Calculated properties

According to r²SCAN, SrCaSbF2 (I4mm) has a size of the Ca NMR quadrupolar coupling C_Q of 0.531 MHz, a highest nuclear quadrupole resonance frequency of calcium of 0.114 MHz, an antimony electric field gradient (V_zz) of -33.8 ×10²¹ V/m², an EFG asymmetry parameter η at the Sb site of 0.00, a size of the Sb NMR quadrupolar coupling C_Q of 444 MHz and a highest nuclear quadrupole resonance frequency of antimony of 133 MHz.